crystal	symmetry	method	result
Zr2PtGa2	P4/mbm	MS1	DOS within ~0.4 eV of E<sub>F</sub> 0.385 states/eV per atom
Au<sub>2</sub>NiSc<sub>3</sub>	P-3m1	DFT (PBEsol)	DOS within ~0.4 eV of E<sub>F</sub> 0.782 states/eV per atom; shear modulus (VRH average) 37.79 GPa; Young's modulus (Voigt–Reuss–Hill average) 102.3 GPa; elastic tensor component C<sub>11</sub> 172.8 GPa; elastic tensor component C<sub>12</sub> 95.36 GPa; elastic tensor component C<sub>13</sub> 88.06 GPa